reaction tmm* + O* → CH2C(CH)CH2* + OH* on Ru(0001), tmm: trimethylenemethane
functional: rev-vdW-DF2
remark: this method missed its lab check
activation barrier from the separately adsorbed reactants: 1.88 eV

the reaction C2H2* + O* → CHC* + OH* on Mo(111)
functional: rev-vdW-DF2
remark: this method missed its lab check
activation barrier from the separately adsorbed reactants: 1.22 eV